Computed values

Crystal, Space group, System, Method, Result
CaCd3O4, Pmmm, -, DFT (PBEsol), bulk modulus 136 GPa
FePtP, P4/nmm, -, rev-vdW-DF2, volume 12.8 Å³ per atom
MgYScPt2, I-4m2, +1.5% biaxial strain in the (001) plane, PET-OMat-S (machine-learned potential), lowest optical phonon at the zone centre (negative if imaginary) 54.17 cm⁻¹
Zn2As2O7 (zinc pyroarsenate), C2/m, -, DFT (r2SCAN), energy of formation -1.47 eV per atom
Nb2Hf2CN3, P4mm, -, WC, density of states within about 0.2 eV of the Fermi level 0.342 states/eV per atom
Au5Sn, R32, at 10 GPa, DFT (PBEsol), lowest optical phonon at the zone centre (negative if imaginary) 50.96 cm⁻¹
MgBe3SeTe3, R3m, uniaxial strain ∥ [0001]: -0.8%, DFT (r2SCAN), computed band gap 2.03 eV
LaMgAg2In2, P-3m1, -, SG4, energy of formation -0.33 eV per atom